Computed values

compound  symmetry  functional  result  measured
Sc2ON  I41/amd  PBEsol  ρ_calc 4.56 g/cc; energy above the convex hull of competing phases -7 meV atom⁻¹; density of states at the Fermi level 0.26 per eV per atom  -
TiSnO4  P2/c  r2SCAN  ρ_calc 5.79 g/cc; energy above the convex hull of competing phases 21 meV atom⁻¹; cohesive energy per atom 5.80 eV/atom  -
Ga5AlSb5As  Pmm2  r²SCAN+rVV10  ρ_calc 5.33 g/cc; energy above the convex hull of competing phases 26 meV atom⁻¹; cohesive energy per atom 3.23 eV/atom  -
double perovskite Ba2ScSbO6  -  r2SCAN  ρ_calc 6.42 g/cc; energy above the convex hull of competing phases -126 meV atom⁻¹; cohesive energy per atom 5.72 eV/atom  Ba2ScSbO6 (tetragonal): density 6.54 g/cm³